DFT results

crystal & symmetry & theory & formation enthalpy [eV/atom] \\
\hline
YAl4B & P6/mmm & GGA-PBE & -0.15 \\
LiSeTl & Pnma & HSE06+D3 & -0.88 \\